Q: What does HSE06 ΔSCF on r²SCAN geometries give for a hydroxyl's O at interstitial H (charge +1) in amorphous phase of In-Ga-Zn-O with 1:3:2 cation stoichiometry (remark: a learned potential made the glass; some sites include a lasting rearrangement of the glass)?
A: The O 1s ΔBE spread (1σ over 35 sites) is 0.45 eV.

Task: estimate the LAK ΔSCF on r²SCAN geometries result for a hydroxyl's O at interstitial H (charge -1; with two electrons trapped on metals) in amorphous phase of In-Ga-Zn-O with 3:2:1 cation stoichiometry (remark: a learned potential made the glass; most sites may ionize in a larger cell; some sites aren't minima in HSE06; some sites include a lasting rearrangement of the glass; most sites are probably less stable than at charge +1).
Answer: O 1s ΔBE spread (1σ over 32 sites) 0.51 eV